Formula & Space group & Case & Theory & Remark & Result \\
\hline
amorphous In-Ga-Zn oxide (In:Ga:Zn = 1:3:6) & - & O atom (neighbours Ga at 1.89 Å (which has 4 O), Zn at 2.00 Å (4 O), In at 2.15 Å (5 O), Zn at 2.16 Å (3 O); 2.4 Å from the defect) at an O vacancy (charge 0; the missing O was bonded to 1 Ga and 3 Zn; nearest metals Zn at 1.5 Å, Ga at 2.2 Å, Zn at 2.4 Å, Zn at 2.6 Å and Ga at 3.1 Å) & HSE06 ΔSCF on r2SCAN geometries & not checked against measurements; a learned potential made the glass; it may ionize in a larger cell & core-level O 1s binding-energy shift (relative to its element's mean in the defect-free film) 0.05 eV \\
the reaction AlH(EtCp)* → AlH* + (EtCp)* on Al-terminated Ni2Al3(10-11) & - & - & harmonic transition-state theory on optB88-vdW//rev-vdW-DF2 & the same calculation in rev-vdW-DF2 missed its lab check on barriers & log10 of the forward rate constant in s⁻¹ (200 °C) 9.1; log10 of the forward rate constant in s⁻¹ (300 °C) 9.7; log10 of the forward rate constant in s⁻¹ (400 °C) 10.1; log10 of the backward rate constant in s⁻¹ (300 °C, per site at unit coverages) 3.0 \\
2H-WS2 & #194 & Cr replacing W (Cr_W) & hybrid DFT (HSE06) & unreliable, as a larger cell changes the relaxation energy greatly; this method missed its lab check on levels & relaxation energy (hole capture at charge -1) 0.14 eV \\
SiO2(101) (α-cristobalite, 4.9 single silanols/nm²) & - & band of the Si-O stretch of OH bonded to Si (mixed with the bend of OH bonded to Si; motion of the slab's own bonds; the highest in wavenumber of 3 such; one mode per cell) at the reacting site after the step O-HfBr3* + H → O-HfBr2* + HBr (earlier: HfBr4 binds at O-H and loses Br as HBr), cell area 1.6 nm² & DFT (PBEsol) & the product may have lower forms & mean length of the stretching bonds 1.628 Å \\
fluorinated α-Al2O3(0001) with 15.3 F/nm² & - & ligand transfer F* + Zn(C2H5)2 → C2H5* + ZnF(C2H5), which hands C2H5 to a top Al atom (originally bonded to 3 O and 3 F), 1.37 nm² surface cell & r2SCAN+rVV10 & - & length of the new C-Al bond in the product 2.05 Å \\
clean (110) surface of W & - & reaction Ni(CO)4 → Ni(CO)3* + CO* (dissociative adsorption), 1.13 nm² surface cell & rev-vdW-DF2//r2SCAN+rVV10 & not checked against measurements & adsorption energy before reaction (negative if bound) -4.56 eV; reaction energy (from the separated reactants to the product) -4.50 eV; reaction energy (from the separated reactants to the product, at the best site found) -4.76 eV \\
R3m-structured InGaZnO4 with 4.9×10²⁰ Sb atoms per cubic centimeter in place of 4% of its Zn atoms & - & layered crystal, Ga and Zn never sharing a layer, neutral dopant supercell, cell not relaxed after doping (undoped r2SCAN lattice), m site & DFT (r2SCAN) & not checked against measurements & lattice strain along c if the cell were freed 0.395 %; lattice strain perpendicular to c if the cell were freed 0.151 %; linear lattice strain per dopant density 4.73 Å³; calculated change in the band gap from the dopants' lattice strain alone -0.031 eV \\
PbZrO3 & #55 & Fe replacing Zr (Fe_Zr) & hybrid DFT (HSE06) & - & distance from the Fe atom to its nearest neighbour, O (charge -2) 2.03 Å; displacement of the Fe atom from the lattice site (charge -2) 0.07 Å; distance from the Fe atom to its nearest neighbour, O (charge -4) 2.00 Å; displacement of the Fe atom from the lattice site (charge -4) 0.53 Å \\